Simulation summary

Compound & Space group & Case & Method & Volume [Å3/atom] \\
\hline
tetragonal K$_2$H$_2$S & I4/mmm & - & DFT (LDA) & 18.4 \\
orthorhombic WTi$_3$C$_4$ & Amm2 & - & r²SCAN+SOC & 13.0 \\
tetragonal CaGeTe$_2$ & P4/mmm & - & MS-PBEl & 30.2 \\
TiOsAl2 & F-43m & - & BEEF-vdW & 14.6 \\
tetragonal CaPdGa$_2$Pb & I4mm & - & optB88-vdW & 23.2 \\
tetragonal ordered ZnS$_{0.5}$Se$_{0.5}$ & I$\bar{4}$2d & +1% (110) biaxial strain & MACE-MPA-0 (machine-learned potential) & 22.2 \\
trigonal In$_2$Al$_4$P$_3$Sb$_3$ & P3m1 & - & DFT-PBEsol & 26.2 \\
PtS2Cl2 & C2/m & - & vdW-DF-cx & 20.5 \\
orthorhombic Ga$_5$NP$_4$ & Imm2 & - & DFT-PBEsol & 18.1 \\
monoclinic La$_2$Ag$_2$O$_5$ & C2/m & under 8 GPa & DFT-HSE06 & 14.2 \\
tetragonal RbCl$_2$F & P4/mmm & +0.5% axial strain in the [100] direction & DFT-PBEsol & 26.7 \\
orthorhombic AgCu$_2$ & Immm & - & DFT-PBEsol & 13.2 \\